DFT results

Pb4HfZrSn2O12 in Amm2 | PBEsol (remark: doubtful: the cell and its end members may not have kept one structure) | E_mix (ref. Pb2ZrSnO6 and Pb2HfSnO6, both Pmm2) 0.009 meV per atom